DFT (LDA) predicts that SnNiSc (F4̄3m, no. 216) has a c44 of 37.22 GPa, a Poisson's ratio (Hill) of 0.321, a vL (polycrystal) of 5.124 km/s, a S-wave velocity of the polycrystalline material of 2.633 km/s and a Debye temperature from elastic constants of 334.0 K.
PET-OMat-S (machine-learned potential) gives Sn6SiC (P3m1) (+1.5% biaxial strain in the (0001) plane, other dimensions held) a frequency of the lowest Γ-point optical mode (negative values denote imaginary frequencies) of 19.54 cm^-1.
DFT-r2SCAN gives CoRhTa (P6₃/mmc, no. 194) a N(E) within ~0.2 eV of EF of 0.906 states/eV per atom, a Hill-averaged shear modulus GH of 99.18 GPa, an E_VRH of 264.9 GPa, a c11 of 446.9 GPa, a c12 of 222.8 GPa and a c13 of 155.5 GPa.
MACE-MPA-0 (machine-learned potential) predicts that ZnNiRuY₂ (Imm2, no. 44) has a frequency of the lowest Γ-point optical mode (negative values denote imaginary frequencies) of 91.21 cm^-1.